Calculated properties

1. H (Pa-3, No. 205), under 3 GPa: HSE06+D3 (remark: doubtful: two programs disagree under rVV10) volume 6.8 Å³/atom
2. WCoPt (Imm2, No. 44), uniaxial strain ∥ [010]: -2%: HSE06 hybrid DFT volume 13.4 Å³/atom
3. Pd4AuSn (C2/m, No. 12), uniaxial strain ∥ [001]: +1.5%: r2SCAN+SOC volume 16.1 Å³/atom
4. TiSeTe (P-3m1, No. 164): r2SCAN+rVV10 volume 25.0 Å³/atom
5. Y4PSb3 (Cmmm, No. 65): PET-OMat-S (machine-learned potential) volume 28.0 Å³/atom
6. Hf2Si (I4/mcm): SevenNet-l3i5 (machine-learned potential) volume 18.7 Å³/atom
7. TaVN2 (Cmc2_1, No. 36): r2SCAN meta-GGA volume 9.7 Å³/atom
8. orthorhombic perovskite LaYO3, (001)-plane biaxial strain: -1.2%: r2SCAN meta-GGA volume 15.1 Å³/atom